DFT results

We ran Stillinger-Weber (force field) on Cd4Zn3S5Te2 in R3m (under biaxial strain of +0.5% in the (0001) plane) and found that its elastic strain energy is 0.578 meV/atom and its mean in-plane stress σ_∥ (positive = tensile) is 0.745 GPa.
We ran DFT (r2SCAN) on InSc2Al2N5 in Imm2 and found that its electron effective mass is 0.78 m₀.
We ran DFT (PBEsol) on SrCa2Zn2Ga2 in R-3m and found that its single-crystal elastic constant C33 is 33.32 GPa, its single-crystal elastic constant C44 is 27.65 GPa, its ν_H is 0.199, its polycrystalline P-wave velocity is 4.077 km s⁻¹, its v_t (polycrystal) is 2.499 km s⁻¹ and its θ_D from elastic constants is 281.6 K.
When TlIO3 in R3m is calculated with hybrid DFT (HSE06), the computed bandgap energy is 3.8 eV.
When Pd2InGa in Fm-3m (same cell size and shape as Pd2InAl) is calculated with DFT (r2SCAN), the D(E) averaged from about 0.2 eV below to about 0.2 eV above E_F is 0.360 states/eV per atom, the mean magnitude of the group velocity on the Fermi surface is 9.405 10⁵ m/s, the directionally averaged bare plasma frequency is 7.664 eV and the directionally averaged resistivity–mean free path product is 8.429 10⁻¹⁶ Ω m².
When CaTi2Ir3 in P4/mmm is calculated with LDA (VWN), the D(E) averaged from about 0.4 eV below to about 0.4 eV above E_F is 0.635 states/eV per atom.
We ran r²SCAN+D3(BJ) on GaBNAs in P-6m2 and found that its average volume per atom is 16 Å^3/atom.
We ran DFT (r2SCAN) on La2CoNiO6 in R-3 ([11-20]–[1-100] shear strain: +1.2%) and found that its lowest q = 0 optical phonon frequency ν_opt (minus sign if imaginary) is 74.34 cm^-1.